| formula | symmetry | case | expt. | method | remark | result |
|---|---|---|---|---|---|---|
| rhombohedral ordered LiTa0.5Nb0.5Se3 | R3 | - | - | SevenNet-0 (machine-learned potential) | - | shear modulus (Hill average) 7.92 GPa; Young's modulus (Hill average) 19.72 GPa; elastic constant C11 31.42 GPa; elastic constant C12 7.76 GPa; elastic constant C13 5.47 GPa; elastic constant C33 19.51 GPa |
| orthorhombic FeMnNiPt | Pmmm | +1% equibiaxial strain in (001) | - | DFT-PBEsol | - | theoretical band gap 0.00 eV |
| corundum-type O3Ti2 | R-3c | +1% equibiaxial strain in (10-10) | - | MACE-MPA-0 (machine-learned potential) | - | energy relative to the unstrained cell 1.352 meV/atom; mean in-plane stress, positive in tension 2.108 GPa |
| tetragonal LaO6V2Y | P4/mmm | - | - | DFT-PBE | - | density of states within about 0.2 eV of the Fermi level 0.695 states/eV per atom; spin polarisation near the Fermi level 53.32 %; largest spin moment on one atom 1.114 μB |
| cubic Hg2Pt | Fm-3m | - | - | PET-OMat-S (machine-learned potential) | - | bulk modulus 83 GPa |
| hexagonal B3N2Sb | P-6m2 | - | - | r2SCAN+rVV10 | doubtful: two programs disagree under rev-vdW-DF2 | lattice constant c 20.42 Å |
| orthorhombic AlB2N3 | Amm2 | - | - | PBE0@PBE | - | theoretical band gap 5.19 eV |
| hexagonal AsFeMn | P-62m | - | AsFeMn (P4/nmm): ordered moment 3.6 μB (for Mn, neutron diffraction) | AM05 | - | largest spin moment on one atom 3.013 μB |
| hexagonal Cl3CsCu | P63/mmc | - | Cl3CsCu (phase not stated): ordered moment 0.58 μB (for Cu, 4.2 K, neutron diffraction) | DFT-PBEsol | - | density of states within about 0.2 eV of the Fermi level 0.754 states/eV per atom; spin polarisation near the Fermi level -88.11 %; largest spin moment on one atom 0.536 μB |
| monoclinic AgCu3Ni2Sn2 | Pm | -1% equibiaxial strain in (001) | - | DFT-PBEsol | - | lattice constant a 5.301 Å; lattice constant b 4.278 Å; lattice constant c 5.494 Å; density 9.761 g/cm³; mean distance to the nearest neighbour 2.565 Å; shortest distance from Ni to its first shell of neighbours 2.581 Å |
| NbMoCo4 | F-43m | +3% uniaxial strain along [111] | - | MACE-MPA-0 (machine-learned potential) | - | volume 12.5 Å³ per atom |
| CuInO2 | P4mm | - | - | DFT-PBE | doubtful | lattice constant c 3.294 Å |